Calculated properties

[SevenNet-0 (machine-learned potential)] Cs3K3TeS2Se3 (space group R3): average volume per atom = 40.4 A^3/atom
[r2SCAN meta-GGA] A-site-ordered spinel CuGaCr4S8, neutral Cr_i defect, calculated in a cell of 28 atoms (remark: not the ground state; doubtful: the moment doesn't fit the electron count, so bands are partly filled on this k-mesh): total spin magnetic moment of the cell = 28.6 μB, largest local spin magnetic moment μ_spin = 3.570 μB
[r2SCAN meta-GGA] IrPtPd4Ge8 (space group P-1): average volume per atom = 17.0 A^3/atom
[HSE06+D3] CdI2-type SiS2 (space group P-3m1), sheet, 2 layers (remark: doubtful: two programs disagree under rVV10): hole eff. mass (directional harmonic avg.) = 0.315 m0
[r2SCAN meta-GGA] SrCuSn2, (001) film, t ≈ 9 Å, outermost Sn atoms replaced with Ge: DOS within ~0.2 eV of EF = 0.434 states/eV per atom
[TM] Ba6S5Te (space group C2/m), neutral H_i defect, calculated in a cell of 36 atoms: total spin magnetic moment of the cell = 1 μB, largest local spin magnetic moment μ_spin = 0.178 μB
[PBEsol+DMFT] SrV4O10 (space group P-1): maximum PM-phase persistent d-shell moment = 0.900 μB, largest instantaneous d-shell magnetic moment = 1.597 μB
[HISS] CsIF6 (cesium hexafluoroiodate(V)) (space group R-3), (11-20) face, 16.2-Å-thick slab: valence band maximum below the vacuum level = 8.95 eV
[DFT (PBEsol)] Ni2Cu4Al9 (space group P-3m1), Zn_Cu defect (next to 8 Al and 3 Ni), 1-in-12 replacement: DOS within ~0.4 eV of EF = 0.235 states/eV per atom
[BEEF-vdW] (11-20) Al4P2AsSb surface (space group P3m1), 4.0-Å-thick slab: valence band maximum below the vacuum level = 5.82 eV
[r2SCAN meta-GGA] Sr6ZnIn (space group C2/m), Y_Sr defect (12-fold site), 1-in-24 replacement: DOS within ~0.4 eV of EF = 0.923 states/eV per atom
[DFT (PBEsol)] ordered Zr0.75Ti0.25O2 (space group I-42m), neutral v_O defect (3-fold site), calculated in a cell of 24 atoms: calculated width of the largest electronic gap close to EF = 2.354 eV, calculated highest occupied to lowest unoccupied eigenvalue gap = 0.494 eV
[BEEF-vdW] V8W (space group I4/mmm), Nb_V defect (14-fold site), 1-in-24 replacement (remark: doubtful: it includes the strain energy of another functional's geometry): substitutional energy = 0.23 eV
[DFT (PBEsol)] CuAlSeTe (space group I212121): calculated width of the largest electronic gap close to EF = 0.710 eV, calculated highest occupied to lowest unoccupied eigenvalue gap = 0.710 eV
[HSEsol] (100) Ca6ZnAl surface (space group I4/mmm), 5.3-Å-thick slab (remark: doubtful): DOS within ~0.2 eV of EF = 0.699 states/eV per atom
[r2SCAN meta-GGA] HfV2O7 (space group Pa-3), Ge substituting for O (next to 2 V), 1 in 28 (remark: doubtful: differences from other cells or methods may come from unequal k-meshes, smearings or other settings): largest local spin magnetic moment μ_spin = 0.497 μB
[r2SCAN+SOC] ordered WS1.5Te0.5 (space group C2/m), sheet, number of layers: 4: hole eff. mass (directional harmonic avg.) = 0.677 m0
[optB88-vdW] SrLaIr2Ge4 (space group Amm2), (010) surface, 8.8 Å film: work function φ = 3.32 eV
[DFT-LDA] (10-10) Nb2Ru surface (space group P-3m1), 3.9-Å-thick slab (remark: doubtful: it includes the strain energy of another functional's geometry): surface energy = 2.88 J/m^2
[HSE06+D3] ReSTe (space group P-1), sheet, 1 layer: calculated band-gap energy = 1.68 eV
[PBEsol+SOC] CdIn2O4 (cadmium indate) (space group I41/amd), Y_In defect, 1-in-8 replacement: calculated width of the largest electronic gap close to EF = 1.142 eV, calculated highest occupied to lowest unoccupied eigenvalue gap = 1.142 eV
[HISS+SOC] (100) FrCuO surface (space group Cmcm), 6.1-Å-thick slab: calculated band-gap energy = 1.94 eV
[vdW-DF3-opt2] In5Ga2As7 (space group Cm), Cd_In defect (site 4 of 5), 1-in-15 replacement: calculated highest occupied to lowest unoccupied eigenvalue gap = 0.000 eV
[HSE06 hybrid DFT] HfZrSe2H4 (space group Pm): mass per unit volume = 7.441 g/cm^3, average nearest-neighbor distance = 2.167 angstrom, avg. distance from Hf to its 6 NNs = 2.086 angstrom, avg. distance from Zr to its 6 NNs = 2.097 angstrom